PBEsol+DMFT predicts that vanadium nickel selenide (VNi3Se4) (space group P-42m) has a maximum PM-phase persistent d-shell moment of 0.269 Bohr magnetons, a largest instantaneous d-electron local moment of 1.892 Bohr magnetons and a ratio of the quasiparticle effective mass to the band mass of 1.590.
PBEsol+DMFT predicts that zirconium rhodium arsenide (ZrRhAs) (space group P4/nmm) has a maximum PM-phase persistent d-shell moment of 0.044 Bohr magnetons, a largest instantaneous d-electron local moment of 1.237 Bohr magnetons and a ratio of the quasiparticle effective mass to the band mass of 1.033.
PBEsol+DMFT predicts that C8H5NiS5 (space group P21) (pressure: 1.5 GPa) has a maximum PM-phase persistent d-shell moment of 0.123 Bohr magnetons, a largest instantaneous d-electron local moment of 0.949 Bohr magnetons and a ratio of the quasiparticle effective mass to the band mass of 1.071.
PBEsol+DMFT predicts that MoW2Se4Te2 (space group P3m1) has a maximum PM-phase persistent d-shell moment of 0.000 Bohr magnetons and a largest instantaneous d-electron local moment of 1.756 Bohr magnetons.